YAu₂(001) surface (space group No. 139), 13.4 Å film / HSE06 / density of states within about 0.2 eV of the Fermi energy: 0.535 states/eV per atom
Sc2Zr3N4 (space group P-3m1) / PBEsol (remark: doubtful: the average over energy may be far from the value at the Fermi level itself, and can even change the other way) / density of states within about 0.2 eV of the Fermi energy: 0.408 states/eV per atom
ScHfCu (space group No. 129) / r2SCAN / density of states within about 0.2 eV of the Fermi energy: 1.165 states/eV per atom
Ta4Mo3 (space group C2/m), (100) surface, 10.1 Å film / SCAN+rVV10 / density of states within about 0.2 eV of the Fermi energy: 0.817 states/eV per atom
MnCo4Pd (space group P2/m), (110) surface, 4.4 Å film / r2SCAN / density of states within about 0.2 eV of the Fermi energy: 0.598 states/eV per atom / maximum atom-resolved spin moment: 4.162 μB
TiAlV₂C₄(010) surface (space group No. 12), 7.4 Å film / HSE06 / density of states within about 0.2 eV of the Fermi energy: 0.243 states/eV per atom
Ta3W2Mo2 (space group P-1), (100) surface, 8.1 Å film / PBEsol / density of states within about 0.2 eV of the Fermi energy: 0.799 states/eV per atom
Sr₂Ir (space group No. 225) / rev-vdW-DF2 / density of states within about 0.2 eV of the Fermi energy: 0.887 states/eV per atom / ⟨v_F⟩: 3.614 10⁵ m/s
CaMgPt2Al, (100) film, about 10 Å thick, with In for the outermost Al / r2SCAN (remark: doubtful) / density of states within about 0.2 eV of the Fermi energy: 0.383 states/eV per atom
Sr3Mg2 (space group P4/mmm) / r2SCAN / density of states within about 0.2 eV of the Fermi energy: 0.982 states/eV per atom
TiIr₅(010) surface (space group No. 65), 11.6 Å film / optPBE-vdW / density of states within about 0.2 eV of the Fermi energy: 1.001 states/eV per atom
Y₃Ru₂Au(110) surface (space group No. 123), 4.8 Å film / HSE06 (remark: doubtful) / density of states within about 0.2 eV of the Fermi energy: 0.490 states/eV per atom
IrAl₃(001) surface (space group No. 63), 12.7 Å film / MS-B86bl / density of states within about 0.2 eV of the Fermi energy: 0.372 states/eV per atom
ZrTiCu (space group No. 107) / r²SCAN+SOC / density of states within about 0.2 eV of the Fermi energy: 0.571 states/eV per atom / ⟨v_F⟩: 3.438 10⁵ m/s
Ca₂Pd₃Sb₂(100) surface (space group No. 12), 14.9 Å film / HSE06 / density of states within about 0.2 eV of the Fermi energy: 0.364 states/eV per atom
PtTa₂S₆ (space group No. 12), sheet, 2 layers / r2SCAN / density of states within about 0.2 eV of the Fermi energy: 0.110 states/eV per atom